{"compound": "LaAgZnAs2", "space_group": "#156", "system": "(11-20) slab, 6.4 Å thick", "method": "PBE+D3(BJ)", "calculated minimum vertical band gap [eV]": 0.508}
{"compound": "ordered Mg0.75Zn0.25O", "space_group": "#12", "system": "(010) slab, 6.0 Å thick", "method": "DFT-PBEsol", "ionization potential (IP) [eV]": 4.8}
{"compound": "In5P2AsSb2", "space_group": "#160", "system": "(11-20) slab, 6.5 Å thick", "method": "DFT-r2SCAN", "electron affinity (EA) [eV]": 4.4}
{"compound": "Ga2Al2GeO8", "space_group": "#12", "system": "neutral interstitial Ge, 26-atom supercell, referenced to the pure elements", "method": "DFT-PBEsol", "defect formation energy [eV]": 4.5}